With HSE, we obtain for Te₂SeSO₈ [Cm, no. 8] (remark: doubtful: the cell and its end members may not have kept one structure) a mixing energy relative to TeSO₄ and TeSeO₄ in the Ima2 structure of -0.826 meV atom⁻¹.